r²SCAN+rVV10 gives PbGeTe2 [R3m] (non-spin-polarized) a shear modulus G of 20.6 GPa and an E-modulus of 51.7 GPa.

DFT (PBEsol) gives TiFe2GaC2 [P63/mmc] a bulk modulus of 208 GPa.

r²SCAN+rVV10 gives PtTi2Te4 [Cm] a site magnetic moment (max.) of 0.55 μ_B, a net magnetization of 0.00 T, an absolute DOS spin polarization at EF of 0.00 % and an energy change from FM to the most stable non-FM ordering of -7 meV per magnetic atom.

r2SCAN meta-GGA gives CaTiVCoCu [Imm2] a site magnetic moment (max.) of 1.59 μ_B, a net magnetization of 0.11 T and an absolute DOS spin polarization at EF of 7 %.

HSE06 hybrid DFT predicts that Cu2MgGeSe4 [Pc] has a calculated Eg (direct) of 1.36 eV.

r²SCAN+rVV10 gives SmBe2ScS5 [Cmc21] (remark: 4f levels left out) a calculated VBM–CBM gap of 0.77 eV.

r2SCAN meta-GGA gives Co6GaGe [Fm-3m] a magnetic moment of 1.19 μB per atom.

r2SCAN meta-GGA gives AlNbO3 [R-3] a theoretical density of 4.85 g cm⁻³, a formation energy with respect to competing phases of 49 meV atom⁻¹ and a cohesive energy of 6.61 eV per atom.